Computed values

surface reaction RhCl(CO)₂_ads → Rh(CO)₂_ads + Cl_ads on Rh(111) with 6.0 × 10¹⁴ cm⁻² of preadsorbed NH, cell cross-section 1.01 nm^2 by harmonic transition-state theory on r2SCAN+rVV10//rev-vdW-DF2 (remark: the same calculation in rev-vdW-DF2 missed its lab check on clean surfaces' barriers; the layer rearranges into a higher form than its reference, and a lower one may exist; the barrier may be too high, as the path starts above the reactants' lowest state; the saddle has no imaginary mode on a rigid slab; the slab's lower magnetic state isn't used; may be too fast, as any rise to the separated fragments isn't counted) → log10 of the forward rate constant in s⁻¹ at 200 °C 5.6, log10 of the forward rate constant in s⁻¹ at 300 °C 7.0, log10 of the forward rate constant in s⁻¹ at 400 °C 8.0
Ir(211) surface reaction step IrF₆(s) + BH₂(s) → IrF₅(s) + BH₂F(s), with (s) denoting an adsorbed surface species by r2SCAN+rVV10//rev-vdW-DF2 (remark: the same calculation in rev-vdW-DF2 missed its lab check; DFT didn't follow the whole path; further bonds break past the saddle) → activation barrier with respect to the separately adsorbed reactants 0.51 eV
F-containing a-HfO₂ with 3.3 HF/nm² adsorbed (rearranged structure), 1.20 nm^2 surface supercell by r2SCAN+rVV10 (remark: a rebuilt layer, which a real surface needn't reach; one patch of a glass that a learned potential made) → mean Bader atomic charge qB of added F bonded to 2 neighboring Hf, one or more of them over 0.6 Å higher than the F -0.77 e, mean length of the bonds from added F to its Hf neighbours (2 bonded, one or more over 0.6 Å higher than the F) 2.159 Å
β-gallia [C2/m, no. 12], nitrogen–nitrogen complex (N(O)–N(O)), charge +1, spin 1/2, on the O site with 3 Ga at a mean 1.87 Å and the O site with 3 Ga at a mean 1.87 Å, about C2h symmetry, nucleus: N with 1 N at 1.37 Å and 3 Ga at 1.97 to 2.30 Å, part of the defect and with the most spin, mean of 2 alike by PBEsol on HSE06 geometries (remark: this charge is never the stable one) → ¹⁴N isotropic hyperfine coupling constant 11.6 MHz, axial part b of the ¹⁴N hyperfine interaction (A∥ = a_iso + 2b) 17.6 MHz, CQ(¹⁴N) -3.41 MHz, ∫(ρ↑ − ρ↓) dV over the atom's Voronoi cell 0.344 electrons
5-atom copper nucleus on α-cristobalite SiO₂(101) bearing 4.9 single (non-geminal) silanols per nm², not reacted with the substrate by PBEsol (remark: the same calculation in r2SCAN+rVV10 missed its lab check; may include a change of the surface itself; the flat form isn't level) → energy of the heaped or upright form less the flat-lying form 0.13 eV
clean Cu₂O(111), reaction Cu* + AlCl3(g) → [1 Al in Cu's place, with 2 Cl adsorbed]* + CuCl(g) at a top Cu atom (originally bonded to 1 O), 1.24 nm^2 surface supercell by r2SCAN+rVV10 (remark: not checked against measurements; a state may be metastable) → conversion reaction energy -1.00 eV
regular Si-Si bond with added O near the interface of nitrided SiO2 on Si(001), distance from interface 1 into the Si: 1.2 Å by HISS (remark: one site in one model; not checked against measurements) → energy required to remove the O atom to a free neutral atom at fixed defect charge 0 7.22 eV, Eb vs. free O atom (EF = EV of Si, positive if bound) 7.22 eV, energy required to remove O as a free atom with EF at the center of the Si bandgap 7.22 eV, O detachment energy to a free atom (electron chemical potential at the Si conduction band bottom, positive if bound) 7.22 eV
transfer of one hydrogen atom from CH₃OH* to the surface, leaving CH₂OH*, on Ru(0001) initially covered with 1.9 EtCp groups/nm², cell cross-section 1.59 nm^2 by harmonic transition-state theory on rev-vdW-DF2 (remark: this method missed its lab check on clean surfaces' barriers; any barrier to entering the layer is left out) → log10 of the reactive sticking coefficient at 300 °C, neglecting site blocking by the layer -4.7
a-InGaZnO₄, Zn atom (bonded to 4 O at 1.95 to 2.04 Å), pristine, quenched model 6 by LAK on r2SCAN geometries (remark: such values missed their lab check; a learned potential made the glass; the sign means little, as η is near 1) → nuclear quadrupole coupling constant C_Q of ⁶⁷Zn -20.0 MHz
Ni in place of one Cu atom in the top plane of the Cu(110) surface by r2SCAN+rVV10 on rescaled rev-vdW-DF2 geometries (remark: the same calculation in rev-vdW-DF2 missed its lab check on pure metals) → substitutional incorporation energy of Ni from its ferromagnetic elemental solid, with the displaced Cu placed in solid Cu 0.49 eV, solute segregation energy (zero at the corresponding site 3.7 Å deep, negative where this site is more stable) 0.48 eV
3-atom Rh cluster on bare β-Si₃N₄(0001), lowest-lying isomer found, unreacted with the support by rev-vdW-DF2 (remark: the same calculation in r2SCAN+rVV10 missed its lab check; the surface is metastable, as it has a lower form) → average adatom–adatom binding energy per atom of the cluster, isolated-adatom reference (positive = attractive) 0.24 eV, detachment energy of one atom to an isolated adatom 0.37 eV, per-atom energy with the bulk metal as zero 0.54 eV, cluster binding energy per atom with respect to atoms in vacuum (> 0 if bound) 5.57 eV
gaseous ZnEt(NHtBu), name: (tert-butylamido)(ethyl)zinc by B2GP-PLYP-D3(BJ)//ωB97X-D3(BJ) (remark: not checked against measurements; the ion is at best metastable) → adiabatic electron affinity (AEA) -0.34 eV, vertical detachment energy of the anion 0.36 eV
F-doped silicon oxide (SiOF) with 7 at.% F (amorphous Si₃₆F₈O₆₈ model), reaction Si-F + HCl → Si-Cl + HF of one molecule with one Si-F bond, typical-bond average, N = 3 by rev-vdW-DF2 on r2SCAN+rVV10 geometries (remark: the same calculation in r2SCAN+rVV10 missed its lab check on reaction energies; the glass is a bond-switching model) → E_products − E_reactants (free molecule and empty glass as reactants, byproduct removed to the gas phase) 0.58 eV
alpha-aluminium oxide, copper-on-aluminum substitution (Cu(Al)), charge 0, spin 1, about C3 symmetry, nucleus: Al with 6 O at 1.86 to 1.97 Å, 2.79 Å from the atom with the most spin, mean of 3 alike by PBEsol on HSE06 geometries → quadrupole coupling constant CQ(²⁷Al) 1.45 MHz, ∫(ρ↑ − ρ↓) dV over the atom's Voronoi cell -0.002 electrons
amorphous hydrogenated silicon carbide (a-SiC:H) containing 42 at.% hydrogen (Si₄₀C₄₄H₆₀ model), one N2 molecule, bottleneck geometry for a single cell: centre to nearest atom of the empty glass 1.63 Å, shortest guest–glass separation N···H 2.06 Å by transition-state theory on r2SCAN+rVV10 (remark: not checked against measurements; the glass is a bond-switching model; the top is approximate, as no saddle converged; uncertain by an order of magnitude or more; a real film may be far more permeable) → log10 P at 25 °C for that cell (dilute-gas permeability P in mol/(m·s·Pa)) -36.3, log10 P at 200 °C for that cell (dilute-gas permeability P in mol/(m·s·Pa)) -28.5, log10 P at 400 °C for that cell (dilute-gas permeability P in mol/(m·s·Pa)) -24.5
titanium (Ti) [P6₃/mmc, no. 194], stretched along [101̄0], otherwise unconstrained by PBEsol (remark: in r2SCAN the structure is unstable, or nearly so, even before it's strained; sensitive to the electronic smearing) → true tensile stress at 15% strain 10.6 GPa, true tensile stress at 17.5% strain 11.4 GPa, true tensile stress at 20% strain 11.9 GPa, true tensile stress at 22.5% strain 11.7 GPa, true tensile stress at 25% strain 11.4 GPa